Calculated properties

[r²SCAN] monoclinic LiSrInO3 in P21/m: number of electrons in occupied 5s states per In atom = 0.6, VBM-referenced center of mass of the occupied In 5s partial DOS = -4.24 eV, number of electrons in occupied 5p states per In atom = 0.8, VBM-referenced center of mass of the occupied In 5p partial DOS = -2.41 eV, number of electrons in occupied 2p states per O atom = 5.2, VBM-referenced center of mass of the occupied O 2p partial DOS = -1.25 eV
[r²SCAN] tetragonal BaAg2Ga2 in P4/nmm: bulk modulus B_0 = 55 GPa
[r2SCAN+rVV10] Tl2CrPaSe4 in P2/m: net magnetization = 0.62 Bohr magnetons per atom
[r²SCAN] trigonal MoMnInC in P-3m1: nearest-neighbour bond length d(Mn–C) = 2.01 Å, nearest-neighbour bond length d(Mo–C) = 2.11 Å, nearest-neighbour bond length d(Mn–In) = 2.88 Å